{"formula": "monoclinic NaH2AsO4·H2O", "sg": "P21/m", "xc": "r²SCAN and r²SCAN+rVV10", "static εr": 5.6}
{"formula": "hexagonal Mo2Se3S", "sg": "P-6m2", "xc": "r²SCAN and r²SCAN+rVV10", "static εr": 13.0}
{"formula": "LiMo2SbO8", "sg": "C2/c", "xc": "r²SCAN", "static εr": 17.4}
{"formula": "orthorhombic FeKCl4", "sg": "Pnna", "xc": "r²SCAN+U+rVV10 and HSE06", "static εr": 4.7}
{"formula": "tetragonal AlInMnSe4", "sg": "I-4", "xc": "r²SCAN+rVV10 and HSE06", "static εr": 8.6}
{"formula": "monoclinic LiBO2", "xc": "r²SCAN", "static εr": 5.2}
{"formula": "monoclinic Ga3AsSe3", "sg": "Cm", "xc": "r²SCAN and r²SCAN+rVV10", "static εr": 11.2}
{"formula": "CuBr-IV", "sg": "P4/nmm", "expt.": "CuBr (zincblende, F-43m): static permittivity = 8 (298 K)", "xc": "r²SCAN and r²SCAN+rVV10", "static εr": 9.4}
{"formula": "TiRhBi", "sg": "F-43m", "xc": "r²SCAN", "static εr": 29.0}
{"formula": "orthorhombic GdK2F5", "sg": "Pnma", "xc": "r²SCAN and HSE06", "static εr": 6.5}
{"formula": "YInS2", "sg": "R3m", "xc": "r²SCAN and r²SCAN+rVV10", "static εr": 39.8}
{"formula": "CaAl4S7", "sg": "Pmn21", "xc": "r²SCAN", "static εr": 7.5}